Simulation summary

compound & symmetry & case & functional & remark & result \\
\hline
reaction Cu(hfac)2* → Cu(CF3C(O)CC(CF3)O)(hfac)* + H* on Al-terminated θ-CuAl2(001) precovered with 1.6 CH3CH(CH2)CH3 per nm² & - & 1.83 nm² cell, hfac: hexafluoroacetylacetonate & harmonic transition-state theory on RPBE//rev-vdW-DF2 & the layer has a lower arrangement that the search missed; the surface itself rearranges; the layer rearranges into a lower form than its reference; may be too fast, as any rise to the separated fragments isn't counted & log10(reaction probability per collision from the gas) at 300 °C, site blocking by the layer ignored -7.4 \\
hydrogen interstitial (H_i) in the vicinity of the monolayer WSe2/a-Al2O3 interface & - & 0.4 Å into monolayer WSe2 from interface 2, bonded to 1 O in charge state +1 and to 1 Al in charge state -1 & HSE06+D3(BJ) & one site in one model; includes a wider rearrangement of the stack; not converged with the cell's size; a charge may be bound only by the small cell; its depth differs with its charge; this method missed its lab check & effective electron correlation energy, U_eff, of the defect in charge state 0 -2.42 eV \\
a-InGaZnO (In:Ga:Zn = 1:1:4) & - & Ga atom (bonded to 4 O; 3.66 Å from the defect) at interstitial H (charge -1; as a hydroxyl; nearest metals Zn at 2.4 Å, Ga at 2.6 Å, Zn at 2.6 Å, Ga at 2.7 Å and Zn at 2.8 Å) & HSE06 on r2SCAN geometries & such values missed their lab check; a learned potential made the glass; the structure isn't a minimum in HSE06; it may ionize in a larger cell; metals trap two of the electrons, and in HSE06 such forms are almost never as stable as charge +1; includes a lasting rearrangement of the glass & ⁷¹Ga NMR quadrupolar coupling parameter C_Q 10.4 MHz \\
w-AlN & - & silicon–yttrium defect pair (Si_Al–Y_Al), charge 0, C1 symmetry, atom: the defect's Si, with 4 N as neighbours & r2SCAN & - & highest local vibrational mode (LVM) frequency with only this atom allowed to move 558 cm⁻¹; single-atom vibrational frequency along the axis of intermediate stiffness with all other atoms frozen 507 cm⁻¹; ν̃_E (softest axis, all other atoms fixed) 423 cm⁻¹ \\
polar o-ZrO2 with 6.25% of the cations replaced by Nd and 1.56% of the O sites left vacant as compensation & - & (111) film with ε_xx = ε_yy = +2% in the film plane, one quasirandom Zr30Nd2O63 supercell, monodomain, index 1 for the long axis, index 3 for the polarization direction relative to fluorite & r2SCAN & not checked against measurements & C11 234 GPa; C22 335 GPa; C33 341 GPa; C23 100 GPa; C13 60 GPa; C12 77 GPa \\
bixbyite Y2O3 & - & bismuth-for-yttrium substitution, net charge -3, electron spin 1/2, host Y site with 6 bonds to O averaging 2.28 Å, symmetry close to C1 & DD-PBE0 on HSE06 geometries & this charge is never the stable one & summed spin population Σρ(Bi) 0.49 electrons; summed spin population Σρ(O) 0.38 electrons; summed spin population Σρ(Y) 0.13 electrons \\
palladium interstitial in hydrogenated silicon nitride glass (SiN:H), 20 at.% hydrogen & - & q = +1, E_F = E_g/2 above the VBM, average of the lowest-energy sites of all cells & r2SCAN & not checked against measurements; the glass is a bond-switching model & E_sol (ref. bulk Pd) 2.19 eV; formation energy with μ_Pd set to the energy of an isolated Pd atom -1.90 eV \\
pristine NiSi(010) in the Pnma setting with b as the smallest lattice parameter & - & N atom (bonded to 2 C and Si, and to Si of the surface) of intact adsorbed SiH3(NMe2), coverage = 0.89/nm2 & r2SCAN ΔSCF on r2SCAN+rVV10 geometries & not checked against measurements; the thin slab distorts; the surface is metastable, as it has a lower form & core-level N 1s binding-energy shift (relative to N bonded to 2 C and Si in gaseous SiH3(NMe2), after adding the adsorbate-free surface's work function) 0.47 eV; initial-state part of the N 1s shift (relative to N bonded to 2 C and Si in gaseous SiH3(NMe2), after adding the adsorbate-free surface's work function) 3.19 eV; final-state (screening) part of the N 1s shift (relative to N bonded to 2 C and Si in gaseous SiH3(NMe2), after adding the adsorbate-free surface's work function) -2.72 eV \\
silicon solute at the Σ11[1-10](332) symmetrical tilt grain boundary in face-centered cubic aluminum & - & Γ = 1/1.12 atoms/nm² & r2SCAN & not checked against measurements & ΔE_seg,FS from substitutional bulk Al, solute in as-cleaved position, negative if bound -0.26 eV \\
alpha-Al2O3 & - & yttrium–yttrium defect pair (Y_Al–Y_Al), charge +1, spin 1/2, about C1 symmetry, nucleus: Al with 6 O at 1.85 to 1.97 Å, 1.88 Å from the atom with the most spin & DD-PBE0 on HSE06 geometries & the isotropic part lacks core polarization & isotropic hyperfine parameter a for ²⁷Al -15.5 MHz; ²⁷Al anisotropic hyperfine constant b (A∥ = a + 2b) 0.84 MHz \\
HfSiO4 & I41/amd & Ti on Hf's site next to a vacancy of Hf, charge -1, spin 1/2, about C1 symmetry, nucleus: Ti with 7 O at 1.81 to 2.15 Å, part of the defect, 4.0 Å from the atom with the most spin & PBEsol on HSE06 geometries & transition-metal guests' couplings missed their lab check; this charge is never the stable one & ⁴⁷Ti isotropic hyperfine coupling constant -0.01 MHz; axial component of the ⁴⁷Ti hyperfine tensor, (A∥ − a_iso)/2 -0.04 MHz \\
zincite (ZnO) & - & sodium–vacancy defect pair (Na_Zn–V_O), total magnetic moment 1 μB for q = 0 and 0 μB for q = -1 & HSE06 + one-dimensional multiphonon theory & one charge is never the lowest (negative U); other routes probably dominate; such values missed their lab check badly, and real capture can be far faster & direct nonradiative multiphonon hole capture cross section at T = 300 K, initial charge state -1 1.1e-17 cm²; direct nonradiative multiphonon hole capture cross section at T = 150 K, initial charge state -1 2.3e-18 cm²; direct nonradiative multiphonon hole capture cross section at T = 450 K, initial charge state -1 3.7e-17 cm²; C_p (300 K, direct multiphonon capture, defect charge q = -1 before capture) 9.7e-11 cm³/s; local Arrhenius activation energy of the cross-section for capturing a hole at charge -1, near 300 K 0.07 eV \\
interstitial F at the coincidence interface of Pnma NiSi(010) with Ta-terminated WC-type TaN(0001) & - & most stable interstitial site that displaces no host atom, one solute atom per 1.42 nm², matched at 5:19 surface cells, rotated by 7.4°, TaN strained by 3.5% and -3% & r2SCAN & not checked against measurements; an idealized interface, with no sites tried inside the TaN & segregation energy from the NiSi lattice interior, interstitial reference site (negative = stable segregation) -2.35 eV \\
gas-phase dissociation S(OH)(OtBu) → S(OtBu) + OH & - & - & B2GP-PLYP-D3(BJ)//ωB97X-D3(BJ) & not checked against measurements & 0 K bond dissociation energy 2.98 eV \\
SH/H-terminated Ge(100)-(2×1) (one of each per dimer, all SH on the same side of the dimer row) & - & Zn atom (in C2H5Zn; bonded to C, and to 2 S of the surface) of the adsorbed product of the step S-H* + ZnEt2 → S-ZnEt* + C2H6, coverage = 0.78/nm2 & HSE06 ΔSCF on r2SCAN+rVV10 geometries & its lab check passed, but had no case like this; its calibration, in a metal, may not carry over; the product may have lower forms & binding energy E_b of the zinc 2p3/2 level with respect to the vacuum level of the surface without adsorbates (calibrated to one measured line) 1026.94 eV \\
AbC AcB structure of the antiparallel (AP) bilayer with MgBr2 above SnSe2 & - & site order bottom to top, uppercase = anion, coherently strained layers & optB86b-vdW & not checked against measurements & ΔV (top vacuum − bottom vacuum) 147.4 mV; rigid-layer shear (C) mode frequency 14.2 cm⁻¹; layer-breathing phonon frequency with the layers treated as rigid 28.9 cm⁻¹ \\
amorphous InZnO_x (In/Zn = 2/1) & - & O atom (bonded to 3 In and 1 Zn; 2.42 Å from the defect) at an O vacancy with one H 4.4 Å away (charge -1; as H on metal; the missing O was bonded to 2 In and 2 Zn; the metals nearest to the vacant site are In at 1.8 Å, In at 2.0 Å, Zn at 2.2 Å, Zn at 3.2 Å and In at 3.5 Å) & r2SCAN & not checked against measurements; a learned potential made the glass; the structure isn't a minimum in HSE06; it may ionize in a larger cell; metals trap two of the electrons, and in HSE06 such forms are almost never as stable as charge +1; without the cell's charged background, about 0.2 eV higher per unit of positive charge; with the core hole its sign may differ & O 1s XPS binding energy shift (initial-state approximation) referenced to the mean of all O sites in the defect-free film 0.11 eV; defect-induced initial-state shift in the O 1s binding energy of the same atom 0.01 eV \\
4H-SiC & P63mc, no. 186 & aluminum–aluminum defect pair (Al_Si–Al_Si), 4H polytype, charge -1, spin 1/2, on the hexagonal site of Si and the hexagonal site of Si, about Cs symmetry, nucleus: C with 4 Si at 1.87 to 1.89 Å, 2.99 Å from the atom with the most spin, mean of 2 alike & PBEsol on HSE06 geometries & - & isotropic ¹³C hyperfine coupling constant 1.19 MHz; ¹³C anisotropic hyperfine parameter b (A∥ = a + 2b) 2.52 MHz; local spin population from Voronoi analysis 0.022 electrons \\
nitrided 4H-SiC(11-20)/SiO2 stack & - & added C atom (bonded to 1 N at 1.56 Å and 3 C at 1.63 to 1.71 Å; 2.3 Å into the 4H-SiC from the interface) at C on Si's site (charge 0; 2.3 Å into the 4H-SiC from the interface) in a stack & PBEsol ΔSCF on HSE06 geometries & atoms' shifts narrowly missed their lab check; one small model of the interface & C 1s CLS vs. the mean BE inside defect-free 4H-SiC 4.04 eV; C 1s binding energy shift due to initial-state effects, relative to the line averaged over the 4H-SiC interior before the defect is introduced 3.95 eV; final-state shift ΔE_final(C 1s) vs. the mean line inside defect-free 4H-SiC 0.09 eV \\
amorphous GaZnO_x (Ga/Zn = 5/1) & - & Ga atom (bonded to 5 O; 3.87 Å from the defect) at an O vacancy (charge +2; the missing O was bonded to 3 Ga and 1 Zn; nearest metals Zn at 2.3 Å, Ga at 2.4 Å, Ga at 2.5 Å, Ga at 2.6 Å and Ga at 3.2 Å) & r2SCAN & such values missed their lab check; a learned potential made the glass; includes a lasting rearrangement of the glass & ⁷¹Ga NMR quadrupolar coupling parameter C_Q -27.3 MHz; η_Q 0.27 \\
HfZrO4 & P21 & Pb on Zr's site, an ordered alloy & DD-RSH-CAM & this charge state isn't settled & Pb–O nearest-neighbour bond length for charge +2 2.05 Å; off-center distance of the Pb dopant, charge state +2 0.15 Å; Pb–O nearest-neighbour bond length for charge 0 2.07 Å; off-center distance of the Pb dopant, charge state 0 0.05 Å; Pb–O nearest-neighbour bond length for charge -2 2.25 Å; off-center distance of the Pb dopant, charge state -2 0.12 Å \\
β-ZrF4(100) with one added ZrF4 unit & - & reaction Zr(tfac)3* + F* + Htfac(g) → Zr(tfac)4* + HF(g) (tfac = trifluoroacetylacetonate) at the added Zr atom (originally bonded to 6 F), A = 1.54 nm² per surface cell & r2SCAN+rVV10 & not checked against measurements; a state may be metastable; crowded by its periodic images & ΔE of ligand uptake 0.87 eV \\
GaAl7N8 & Cm, no. 8 & calcium-for-aluminum substitution, ordered-alloy cell, site 2a, N coordination number 4, mean interatomic distance to these N atoms 1.90 Å & DD-RSH-CAM & a charge may not be stable; a lower state may be missing; a further charge may be stable; this method missed its lab check & highest stable defect charge state 2 e \\
aqueous Ga(OH)2(H2O)-AsH2 + HF reaction (Ga–As cleavage, GaAs cluster model) & - & 1 M etchant, 3 more waters treated explicitly, bond from the metal to the incoming group forms first & DLPNO-CCSD(T)/CBS//B3LYP-D4 plus ωB97M-V/SMD solvation & this method missed its lab check; includes the metal's uptake of water; the metal may hold too few waters & ΔG of the second intermediate vs. separated reactants (bond intact, new ligand other than H2O on the metal, 25 °C) 10.3 kJ mol⁻¹ \\
F diffusion into the Pd(111) surface & - & F coverage 1.7 nm⁻², inward, lowest-energy surface site → lowest-energy site at 2.15–4.3 Å depth & rev-vdW-DF2 + harmonic transition-state theory & not checked against measurements; the saddle leads to a state with a displaced host atom & log₁₀ rate constant (s⁻¹) at 200 °C -28.4; log₁₀ rate constant (s⁻¹) at 300 °C -21.4; log₁₀ rate constant (s⁻¹) at 400 °C -16.4 \\
bare RuAl(110) & - & ordered monolayer of the sulfonic acid C4H10O3S (R-SO3H → RSO3* + ½ H2, R = butyl), 3.99 molecules per nm², 1 per cell & rev-vdW-DF2 & not checked against measurements; r2SCAN+rVV10's magnetism here may be an artefact & monolayer formation energy per molecule from the uncoated substrate and the vapor (negative values favorable) -1.88 eV; reaction energy per unit area relative to the uncoated surface and gas-phase molecules (negative = favorable) -7.5 eV/nm²; work function Φ of the uncoated substrate 4.96 eV \\
solution-phase equilibrium [Ti(C6H7O7)(OH)(H2O)3]²⁺ ⇌ [Ti(C6H6O7)(OH)(H2O)2]⁺ + H⁺ + H2O (solvent: water) & - & ligand, in any protonation state: citrate & ωB97M-V/SMD//B3LYP-D4 with no outer waters and a literature proton hydration energy & this method missed its lab check; the method's mean absolute error on like measurements is 4.1 log units & negative base-10 logarithm of the acid dissociation constant at 25 °C -10.8; standard-state reaction Gibbs free energy (25 °C) -61.4 kJ mol⁻¹ \\
W & Im-3m & step along [01-1] (that of faces tilted towards (111)) on the (211) surface, unreconstructed, one layer high, from the vicinal (533) surface with terraces 14.6 Å wide, mean over the W atoms with 12 neighbours within 3.28 Å & PBEsol & - & displacement u_⊥ from the bulk lattice site (normal to the vicinal plane, positive outwards) 0.01 Å; mean signed deviation of bond lengths from their bulk values -1.1 %; occupied d-band center relative to the Fermi level -2.74 eV \\
(101)-oriented α-cristobalite SiO2 with a single-silanol surface concentration of 4.9 × 10¹⁴ cm⁻² & - & surface O atom (bonded to H and Si, and to Ga of the adsorbate; donating an H bond to O; 0.1 Å below the adsorbate-free surface's top heavy atom) beside intact adsorbed GaI3, coverage = 0.61/nm2 & r2SCAN on r2SCAN+rVV10 geometries & - & Bader atomic charge q(O) in the electronic ground state -1.48 e; QTAIM charge of O in the presence of the core hole, including the hole's charge -0.95 e \\
wurtzite BeO & P63mc, no. 186 & boron–fluorine defect pair (B_Be–F_O), defect charge +1, Cs point symmetry & PBEsol at r2SCAN's lattice & - & interatomic distance d_B–O from the defect B, averaged over 3 adjacent O atoms 1.501 Å; interatomic distance d_F–Be from the defect F, averaged over 3 adjacent Be atoms 1.665 Å \\
clean Mo(110) surface & - & band of the B-F stretch of F bonded to B and Mo (one mode per cell) at the reacting site before the step F* + BF2* → BF3 (earlier: BF3 dissociates at its bond to F), A_cell = 1.1 nm² & r2SCAN+rVV10 & not checked against measurements & infrared band strength per cell for out-of-plane polarisation 37 km/mol \\
zircon-type ZrSiO4 & - & lanthanum–nitrogen defect pair (La_Zr–N_O), charge 0, spin 1, about Cs symmetry, nucleus: Si with 3 O at 1.58 to 1.60 Å and 1 N at 1.79 Å, 1.79 Å from the atom with the most spin & HSE06 & the ground state is unsure & local spin population from Voronoi analysis 0.001 electrons; PAW-sphere s spin population of the atom -0.006 electrons; l = 1 component of the spin population in the atom's PAW sphere -0.015 electrons; d-orbital spin population in the atom's PAW sphere 0.005 electrons \\